With r²SCAN, we obtain for Mg6PtBi2 (P-62m, No. 189) a reflectance at 450 nm of 55 %, a reflectance at 550 nm of 57 %, a reflectance at 633 nm of 53 % and a reflectance at 650 nm of 52 %.

Calculations on LiHfIrSi (F-43m, No. 216) with HSE06 yield a calculated bandgap of 2.46 eV.